At the PET-OMat-S (machine-learned potential) level, CaZr$_{2}$Ru$_{2}$ [I4/mmm] shows a bulk modulus of 98 GPa.
At the WC level, KLiSe [P4/nmm] (pressure: 4.5 GPa) shows a calculated band gap of 3.05 eV.
At the hybrid DFT (HSE06) level, TiV$_{2}$Ga$_{3}$ [Cmmm] shows an elastic Debye temperature of 486.5 K.
According to rVV10, PbZnSSe [P6$_{3}$mc] has a bulk modulus of 40 GPa.
According to PBEsol+D3(BJ), Ca2MgTe3 [P-3m1] has a volume of 28.4 Å³ per atom.
At the HSE06+D3 level, YAlSe$_{3}$ [R3m] (remark: without LO-TO splitting) shows a top optical phonon of 331 cm⁻¹.
At the GW (G0W0@PBE) level, GaTaO$_{4}$ [Cmmm] shows a calculated smallest direct gap of 3.461 eV.
At the DFT (r2SCAN) level, Ti$_{3}$S$_{3}$Se$_{2}$Te [R3] (pressure: 1.5 GPa) shows a density of states within about 0.2 eV of the Fermi level of 0.259 states/eV per atom.
According to DFT-PBEsol, Rb$_{2}$RuBr$_{6}$ [Fm$\bar{3}$m] has a bulk modulus of 14 GPa.
According to DFT-PBEsol, MgLaAgAu [R3m] has a density of states within about 0.2 eV of the Fermi level of 0.676 states/eV per atom, a mean Fermi velocity of 5.092 10⁵ m/s, a shear modulus (Hill average) of 25.91 GPa, a Young's modulus (Hill average) of 68.94 GPa, an elastic constant C11 of 113.2 GPa and an elastic constant C12 of 55.57 GPa.
At the DFT (r2SCAN) level, AuAg$_{5}$ [P$\bar{6}$2m] shows a resistivity from phonons at 300 K (in the basal plane) of 2.725 μΩ cm, a resistivity from phonons at 300 K (along c) of 2.771 μΩ cm, an electron-phonon coupling constant λ of 0.164 and an electrons' mean free path at 300 K of 36.37 nm.
At the SevenNet-l3i5 (machine-learned potential) level, LiRuAs2O6 [R3] (remark: not the ground state; doubtful) shows a volume of 14.7 Å³ per atom.
According to PBEsol+DMFT, B2 Ru2 Tb1 [I4/mmm, tetragonal] (-1.5% uniaxial strain along [110]) has a largest lasting moment of a d shell in the paramagnet of 0.120 μB, a largest instantaneous moment of a d shell of 1.498 μB and a mass enhancement of the quasiparticles of 1.106.
At the DFT-PBEsol level, Ba$_{3}$BPO$_{3}$ [P6$_{3}$/mmc] (remark: without LO-TO splitting) shows a top optical phonon of 1190 cm⁻¹.
At the hybrid DFT (HSE06) level, MgCd$_{2}$ZnTe$_{4}$ [P$\bar{4}$2m] shows a calculated smallest direct gap of 2.011 eV and a hole mass (harmonic mean over directions) of 0.281 m_e.
According to vdW-DF-cx, Ga$_{3}$B$_{2}$NAs$_{4}$ [R3m] has a density of states within about 0.2 eV of the Fermi level of 0.064 states/eV per atom.